bare TiC(100) surface, etch step HBr(g) → Br (on 1 Ti) + H (on 1 C) (HBr breaking its H-Br bond), 1.21 nm² slab cell / rev-vdW-DF2//r2SCAN+rVV10 (remark: not checked against measurements) / energy of reaction, separated reactants to product: -1.22 eV
the reaction Si2H6* → SiH3SiH2* + H* on Si-terminated tetragonal WSi2(112) / r2SCAN+rVV10//rev-vdW-DF2 (remark: the same calculation in rev-vdW-DF2 missed its lab check) / intrinsic activation energy of the surface step, from the adsorbed reactant: 0.30 eV / transition-state energy relative to the gas-phase reactant: -0.08 eV
AlCl3 adsorbed on bare monoclinic ZrO2(-111), coverage 0.75 per nm², reacted: split into AlCl2 (on O and Zr) and Cl (on Zr), 1 Al-Cl bond opened / ωB97M-V//r2SCAN+rVV10 (remark: not checked against measurements; counts from the monomer, though the vapour can be largely dimers; other products may be lower) / reactive chemisorption energy, gas-phase reference (negative = exothermic): -3.70 eV
clean Co(0001) surface, Mo atom (in C5MoO5; bonded to 5 C and O, and to 2 Co of the surface) of reacted Mo(CO)6 (split into C5MoO5 (on Co) and CO (on Co)), areal coverage of 1.19 per square nanometer / r2SCAN ΔSCF on r2SCAN+rVV10 geometries (remark: not checked against measurements; other products may be lower; less sure for a transition metal in a compound) / Mo 3d5/2 core-level shift vs. Mo bonded to 6 C in gaseous molybdenum hexacarbonyl (adsorbate-free surface work function added): -1.99 eV / initial-state part of the Mo 3d5/2 shift (relative to Mo bonded to 6 C in gaseous hexacarbonylmolybdenum, after adding the adsorbate-free surface's work function): 0.61 eV / final-state (screening) part of the Mo 3d5/2 shift (relative to Mo bonded to 6 C in gaseous hexacarbonylmolybdenum, after adding the adsorbate-free surface's work function): -2.60 eV
AlN (wurtzite), Yb content 25% of cation sites, zero external stress, random alloy modelled by one Al36Yb12N48 SQS / r²SCAN (remark: not checked against measurements) / a-axis length: 3.271 Å / unit-cell dimension along the c axis: 5.096 Å
NH2/NH-terminated amorphous Si3N4 (4.3 NH2/nm², 4.3 NH/nm²), reaction [C2H3O2]* + Mo(NMe2)4 → NMe2* + [C2H3O2]Mo(NMe2)3 (Mo(NMe2)4 = tetrakis(dimethylamido)molybdenum) at a full inhibitor layer of acetic acid (bound by AcOH + NH2* → C2H3O2* + NH3; 4.3 per nm²), lateral cell area 1.16 nm², under 10 Pa of gas / transition-state theory on optB88-vdW//r2SCAN+rVV10 (remark: not checked against measurements; its edge-sharing tetrahedra may be unusually reactive; one patch of a glass that a learned potential made; the slab has a lower form; with estimated vibrations) / log10 k_fwd (k_fwd in s⁻¹, adsorbed reactant) at 250 °C: -11.3
gas-phase reaction SnH3(NiPr2) → SnH3 + NiPr2 / ωB97M-V//PBE0-D3(BJ) (remark: not checked against measurements) / DH_298 (bond dissociation enthalpy): 245.3 kJ/mol / free energy change ΔG for the reaction at 298 K, 1 bar: 193 kJ/mol / free energy change ΔG for the reaction at 500 K, 1 bar: 156 kJ/mol / free energy change ΔG for the reaction at 700 K, 1 bar: 121 kJ/mol
rupture of the Si–N linkage of Si(OH)3–NH2 (a molecular model of silicon nitride) on reaction with the F⁻ ion in water, associative pathway, 3 additional explicit waters, etchant concentration 1 mol/L / DLPNO-CCSD(T)/CBS//B3LYP-D4 plus ωB97M-V/SMD solvation (remark: this method missed its lab check) / relative Gibbs energy of the pre-reactive complex (25 °C, separated reactants as zero): 21.1 kJ/mol / G_rel of the 1st TS (forming Si–F bond, 25 °C, zero at separated reactants): 41.2 kJ/mol / ΔG(INT1, adduct) at 25 °C relative to separated reactants: 31.0 kJ/mol / G_rel of the 2nd TS (H transfer, 25 °C, reference: reactants at infinite separation): 46.9 kJ/mol / free energy of intermediate 2 (an adduct) with respect to the isolated reactants at 25 °C: 28.3 kJ/mol / Gibbs free energy of TS3 (H transfer) relative to the separated reactants at 25 °C: 32.9 kJ/mol
diamond cubic Si (space group Fd-3m), H migration by the interstitial mechanism, path: the lowest for long-range travel, charge +1 / r²SCAN (remark: this method missed its lab check) / diffusion barrier at -1.5% volume change under isotropic (hydrostatic) strain: 0.432 eV / diffusion barrier at +1.5% volume change under isotropic (hydrostatic) strain: 0.527 eV / migration energy at -2% biaxial strain in the (001) plane for the most favorable orientation: 0.388 eV / migration energy at +2% biaxial strain in the (001) plane for the most favorable orientation: 0.541 eV / migration energy at -1% strain under uniaxial stress along [110], most favorable orientation: 0.469 eV / migration energy at +1% strain under uniaxial stress along [110], most favorable orientation: 0.502 eV
adsorbed Mo monomer on a pseudomorphic Ir double layer on Ru(0001) / GGA-PBEsol (remark: not checked against measurements; the added element's arrangement is assumed) / hopping barrier along the easiest diffusion direction: 0.633 eV
IrF6 adsorbed on Ir(111) precovered with 9.7 F per nm², 1.03 nm² cell / RPBE//rev-vdW-DF2 (remark: the same calculation in rev-vdW-DF2 missed its lab check on clean surfaces) / binding energy to the surface (negative if bound): -0.61 eV / adsorption energy penalty vs. the clean surface (positive = weaker binding): 0.60 eV
cluster of 6 Bi atoms on adsorbate-free tetragonal W2N(001) isostructural with β-Mo2N, best structure from the search, no reaction with the substrate / r2SCAN+rVV10 (remark: this method missed its lab check; a larger cell may hold a lower, longer shape; the program warned about an electronic state; the slab's magnetism may be an artefact; the surface is metastable, as it has a lower form) / energy gain per atom on clustering of isolated adatoms (positive if clustering is favourable): -0.48 eV / E_(N−1) + E1 − EN (adsorbed clusters and isolated adatom): -0.33 eV / binding energy per atom relative to free atoms (positive = bound): 4.10 eV / energy to split into supported clusters of 3 and 3 atoms: 0.59 eV
cyclo[C(CH2CH3)(SiI3)CHCHCHCH]* dissociation to (EtCp)* and SiI3* over Ru/Si-terminated RuSi(110) in the CsCl structure / harmonic transition-state theory on rev-vdW-DF2 (remark: this method missed its lab check on barriers; a lower path, on which other bonds change too, may exist; only an estimate, as no saddle converged) / base-10 logarithm of the forward reaction rate constant in s⁻¹ at 200 °C: 7.0 / base-10 logarithm of the forward reaction rate constant in s⁻¹ at 300 °C: 7.9 / base-10 logarithm of the forward reaction rate constant in s⁻¹ at 400 °C: 8.5 / log10 of the reverse rate coefficient in s⁻¹ per surface site at 300 °C, for unit coverages of the reacting species: -8.4 / reactive sticking coefficient at 300 °C (log10): 0.0
vanadium–zirconium neutral-atom pair in isolation, lowest-lying electronic state obtained / scalar-relativistic r2SCAN / HOMO energy at 0.25 Å: -4.60 eV / HOMO energy at 0.3 Å: -5.36 eV / HOMO energy at 0.35 Å: -5.32 eV / HOMO energy at 0.4 Å: -5.17 eV / HOMO energy at 0.45 Å: -4.28 eV / HOMO energy at 0.5 Å: -4.00 eV
amorphous phase of In-Ga-Zn-O with 3:2:1 cation stoichiometry, O atom (bonded to 3 In and 1 Ga at 1.85 to 2.25 Å), quenched sample no. 1, free of defects / r²SCAN (remark: such values missed their lab check; a learned potential made the glass) / ¹⁷O quadrupolar coupling constant C_Q: -2.69 MHz / electric-field-gradient (EFG) asymmetry η: 0.83
normal Ge-Ge bond near the interface between nitrided GeO2 and Ge(001), 1.1 Å into the Ge from interface 2, total charge +1, reaction: Ge-H-Ge → Ge-Ge + H on a nearby anion / r²SCAN (remark: one path at one site in one model; the products have a lower arrangement; only H's modes are counted; not checked against measurements) / zero-point energy correction to the forward activation energy, with hydrogen: -0.045 eV / zero-point vibrational energy (ZPVE) correction to the forward barrier height, deuterium case: -0.032 eV / change in reverse barrier height due to zero-point energy, H case: -0.146 eV / change in reverse barrier height due to zero-point energy, D case: -0.103 eV / ΔE_ZPE (reaction, H): 0.101 eV / ZPE correction to the reaction energy (D): 0.071 eV